Calculated properties

RPBE//rev-vdW-DF2 predicts that the reaction of adsorbed Al(CH3CH(CH2)CH3)2 with adsorbed RuCl4 to give adsorbed Al(CH3CH(CH2)CH3)2Cl and RuCl3 on the Al/Ru-terminated (110) surface of RuAl (remark: this method puts whole depositions too far uphill) has a reaction energy relative to isolated adsorbed species, without coadsorbate interactions of 0.38 eV. r2SCAN predicts that a La substitutional on Zr paired with a missing O atom in HfZrO$_4$ (Pc, No. 7) (on the O site with 1 Hf + 2 Zr neighbours at a mean 2.11 Å, net spin 1 μB at charge +2 and 0 μB at charge +1) (remark: one charge would lose its carrier to a band) has a total mass-weighted distortion ΔQ (+2/+1) of 2.65 amu^½ Å and a largest shift in atomic position between the relaxed +2 and +1 charge states of 0.23 angstrom.